First-principles data

compound  system  functional  result
As₂BaIrRu  (100) surface slab, ≈8 Å thick, Ru → Cu substitution at the outermost Ru sites  HSE  density of states within about 0.2 eV of the Fermi energy 0.271 states/eV per atom
Bi₂F₈Ni  two-dimensional structure  r2SCAN+rVV10  E_vac − E_CBM 5.0 eV